According to DFT (r2SCAN), a substitutional Mn impurity at the Ti site (site 3 of 3) in trigonal Ti3VAl2C2 (space group P3m1, no. 156) (site fraction 1/12) has a substitutional energy of 1.5 eV. According to DFT-PBE, the (11-20) rhombohedral ordered Cd0.5Hg0.5S0.5Se0.5 surface (space group R3m, no. 160) (d_slab = 8.5 Å) has a calculated E_gap of 1.1 eV.